First-principles data

Q: What does HSE06 give for Cu2V2Te3 (P63/mmc)?
A: The calculated E_g is 1.80 eV.

Q: What does HSE06 give for CsGa3S5 (P21/c)?
A: The calculated E_g is 4.01 eV.